Computed values

Formula & Theory & Remark & E$_m$(F_Ru–V_Ru) along [1$\bar{2}$10] [eV] & E$_m$(F_Ru–V_Ru) along [10$\bar{1}$$\bar{4}$] [eV] & Migration activation energy E$_m$ of the F interstitial along [1$\bar{2}$10] [eV] & Migration activation energy E$_m$ of the F interstitial along [10$\bar{1}$$\bar{4}$] [eV] \\
\hline
F diffusion along the (20-21)[1-210] symmetric tilt grain boundary in hcp Ru & RPBE & the same calculation in r2SCAN missed its lab check & 1.50 & 3.43 & 0.59 & 2.17 \\